Computed values

Calculations on cubic double perovskite NbAlSr2O6 with DFT-r2SCAN yield a computed E_gap of 3.50 eV.

With SOGGA, we obtain for IrSb3 in Im-3 (-2.4% biaxial strain in the (111) plane, other dimensions held) a computed E_gap of 0.43 eV.

Calculations on ThLi2Br6 in P-31m with DD-RSH-CAM yield a computed E_gap of 6.63 eV.

With DFT-HSE06, we obtain for BaCaCdSb2 in Cmc21 a computed E_gap of 0.81 eV.

With DFT-HSE06, we obtain for V2ScLuO8 in I-4m2 a computed E_gap of 4.40 eV.

Calculations on Al2La2Ca in Cmmm with DFT-HSE06 yield a computed E_gap of 0.00 eV.

With PBE0-1/3, we obtain for B2PAs in I-42d (+1.6% biaxial strain in the (100) plane, other dimensions held) a computed E_gap of 2.90 eV.

With DFT-HSE06, we obtain for RhRu2 in I4/mmm a computed E_gap of 0.00 eV.

With DFT-HSE06, we obtain for Al3GaP3As in Pm a computed E_gap of 2.09 eV.

With r2SCAN+rVV10, we obtain for Al2CuIr in Fm-3m a computed E_gap of 0.00 eV.

Calculations on Zn2Mg3O5 in C2/m with WC yield a computed E_gap of 2.55 eV.

Calculations on MgSr2S3 in P-3m1 with DFT-r2SCAN yield a computed E_gap of 2.93 eV.

With DFT-HSE06, we obtain for Al2ZnCu4Zr in P4/mmm a computed E_gap of 0.00 eV.

With DFT-HSE06, we obtain for BeZn4Se5 in I-4 a computed E_gap of 2.88 eV.

With DFT-HSE06, we obtain for AgCu4Y in F-43m a computed E_gap of 0.00 eV.

With DFT-HSE06, we obtain for HfZr2TaN4 in P3m1 a computed E_gap of 0.00 eV.